According to HSE06 on r²SCAN geometries, an O atom (neighbours Ga at 1.88 Å (which has 4 O), Ga at 1.91 Å (4 O), In at 2.13 Å (4 O); 3.24 Å from the defect) at an O vacancy (charge +1; the missing O was bonded to 3 In and 1 Ga; nearest metals In at 1.6 Å, Ga at 2.0 Å, In at 2.5 Å, In at 2.7 Å and Zn at 3.3 Å) in amorphous In-Ga-Zn oxide (In:Ga:Zn = 3:2:1) (remark: not checked against measurements; a learned potential made the glass; it may ionize in a larger cell; this form is never the stable one in HSE06) has an isotropic ¹⁷O hyperfine coupling of -60.9 MHz, a principal ¹⁷O hyperfine value (smallest in size) of -56.9 MHz, a principal ¹⁷O hyperfine value (middle in size) of -57.3 MHz and a principal ¹⁷O hyperfine value (largest in size) of -68.5 MHz.
According to HSE06 on r²SCAN geometries, an O atom (neighbours Ga at 1.87 Å (which has 4 O), Zn at 1.97 Å (4 O), In at 2.08 Å (4 O), Zn at 2.37 Å (5 O); 5.29 Å from the defect) at an O vacancy holding one H (charge 0; as H on metal; the missing O was bonded to 2 Ga and 1 Zn; nearest metals Ga at 1.9 Å, Zn at 1.9 Å, Ga at 2.5 Å, Ga at 3.2 Å and In at 3.4 Å) in amorphous phase of In-Ga-Zn-O with 1:3:2 cation stoichiometry (remark: not checked against measurements; a learned potential made the glass; this form is never the stable one in HSE06) has an isotropic ¹⁷O hyperfine coupling of -70.8 MHz, a principal ¹⁷O hyperfine value (smallest in size) of -56.3 MHz, a principal ¹⁷O hyperfine value (middle in size) of -56.7 MHz and a principal ¹⁷O hyperfine value (largest in size) of -99.3 MHz.